Calculated properties

We ran r²SCAN+rVV10 on the (213) face of lead zirconium oxide PbZrO4 (space group I4_1/a, no. 88) and found that its surface energy σ is 1.35 J m⁻².
We ran r²SCAN+rVV10 on the (101) face of cadmium zinc selenide Cd2ZnSe3 (space group Cc, no. 9) and found that its surface energy σ is 0.50 J m⁻².
When the (110) face of calcium molybdenum oxide Ca2MoO5 (space group C2, no. 5) is calculated with r2SCAN meta-GGA (remark: may be polar), the surface energy σ is 0.62 J m⁻².
We ran r2SCAN meta-GGA on InZn2SbO6(0001) surface (space group R3, no. 146) (remark: may be polar) and found that its surface energy σ is 1.38 J m⁻².
We ran r²SCAN+rVV10 on Sc2SiP(101) surface (space group Cmcm, no. 63) and found that its surface energy σ is 1.18 J m⁻².
When the (120) surface of Ca2Cu3Ge5 (space group Ibam) is calculated with r2SCAN meta-GGA, the surface energy σ is 0.77 J m⁻².
When the (102) face of HfPt3 intermetallic (space group Pmmn, no. 59) is calculated with r2SCAN meta-GGA, the surface energy σ is 2.00 J m⁻².
When ordered Sb2Te1.5Se1.5(100) surface (space group Cm, no. 8) is calculated with r²SCAN+rVV10, the surface energy σ is 0.16 J m⁻².
We ran r²SCAN+rVV10 on tetragonal silver gallium disulfide(110) surface and found that its surface energy σ is 0.59 J m⁻².
We ran r2SCAN meta-GGA on aluminum fluoride oxide(110) surface (space group Pnma, no. 62) and found that its surface energy σ is 1.28 J m⁻².
When BeZnGe2N4(100) surface (space group Pc, no. 7) is calculated with r2SCAN meta-GGA, the surface energy σ is 1.94 J m⁻².
When HfSe2S(201) surface (space group P2_1/m, no. 11) is calculated with r²SCAN+rVV10 (remark: perhaps lowered by a distortion), the surface energy σ is 0.37 J m⁻².
When the (10-17) face of potassium yttrium telluride KYTe2 (space group R-3m, no. 166) is calculated with r²SCAN+rVV10, the surface energy σ is 0.46 J m⁻².
We ran r2SCAN meta-GGA on the (201) face of copper aluminum niobium oxide Cu8Al7NbO16 (space group R-3m, no. 166) (remark: perhaps lowered by a distortion) and found that its surface energy σ is 0.91 J m⁻².
We ran r2SCAN meta-GGA on the (0001) face of scandium iron boride Sc3Fe7B2 (space group R-3m, no. 166) and found that its surface energy σ is 2.36 J m⁻².
When the (110) surface of CsBeAsO4 (space group Pna21) is calculated with r2SCAN meta-GGA, the surface energy σ is 0.38 J m⁻².
When the (211) face of MnAu intermetallic (space group P4/mmm, no. 123) is calculated with r2SCAN meta-GGA, the surface energy σ is 1.32 J m⁻².
When the (010) surface of BaCaCu (space group Cmcm) is calculated with r²SCAN+rVV10, the surface energy σ is 0.38 J m⁻².
We ran r²SCAN+rVV10 on the (110) face of cadmium iridium oxide Cd2Ir2O7 (space group Fd-3m, no. 227) and found that its surface energy σ is 1.71 J m⁻².
When the (110) surface of Cu2SnSe2S (space group Cc) is calculated with r²SCAN+rVV10, the surface energy σ is 0.52 J m⁻².
When the (101) face of ScCu5Ga7 intermetallic (space group Imm2, no. 44) is calculated with r2SCAN meta-GGA, the surface energy σ is 1.03 J m⁻².
When the (001) face of potassium magnesium fluoride K3Mg2F7 (space group I4/mmm, no. 139) is calculated with r²SCAN+rVV10, the surface energy σ is 0.31 J m⁻².
When the (10-10) surface of Zr2AlC MAX phase (space group P63/mmc) is calculated with r2SCAN meta-GGA, the surface energy σ is 1.72 J m⁻².
When CNSOF5(012) surface (space group P-1, no. 2) is calculated with r²SCAN+rVV10, the surface energy σ is 0.11 J m⁻².
When Ca2SbH(110) surface (space group P4/nmm, no. 129) is calculated with r2SCAN meta-GGA, the surface energy σ is 0.61 J m⁻².
We ran r2SCAN meta-GGA on the (121) face of YMnAl intermetallic (space group Imma, no. 74) and found that its surface energy σ is 1.35 J m⁻².
We ran r2SCAN meta-GGA on ordered Ba0.5Ca0.5O(102) surface (space group Pnma, no. 62) and found that its surface energy σ is 0.76 J m⁻².
We ran DFT (PBEsol) on η-Ta2N3(100) surface (space group Pnma, no. 62) and found that its surface energy σ is 2.03 J m⁻².
We ran r²SCAN+rVV10 on the (110) face of Cr3Au5 intermetallic (space group Cmmm, no. 65) and found that its surface energy σ is 1.64 J m⁻².
When ordered Ag2GaBSe3.875S0.125(1-10) surface (space group P1, no. 1) is calculated with r2SCAN meta-GGA, the surface energy σ is 0.29 J m⁻².
We ran r2SCAN meta-GGA on the (10-11) face of PtAg6 intermetallic (space group R-3m, no. 166) and found that its surface energy σ is 1.12 J m⁻².
We ran r2SCAN meta-GGA on G-phase Ni16Ti6Ge7(111) surface (spin-paired calculation) and found that its surface energy σ is 2.06 J m⁻².